DFT-r2SCAN predicts that the (10-10) surface of intermetallic Ir$_{5}$Co in P-62m, hexagonal (slab thickness = 12.1 Å) (remark: not the ground state; doubtful) has a work function of 4.96 eV.